{"compound": "a-InGaZnO4", "system": "In atom (bonded to 6 O; 3.74 Å from the defect) at interstitial H (charge -1; as H on metal; nearest metals Ga at 1.7 Å, Zn at 1.8 Å, Ga at 2.9 Å, Zn at 2.9 Å and Ga at 3.2 Å)", "method": "LAK on r2SCAN geometries", "remark": "such values missed their lab check, which had only other elements; a learned potential made the glass; usually not the lowest form at this charge", "quadrupole coupling constant C_Q of ¹¹⁵In [MHz]": 201}